{"compound": "Cs2PtBi2", "space_group": "Cmcm, #63", "method": "LC-ωPBE", "theoretical Eg (direct) [eV]": 5.102}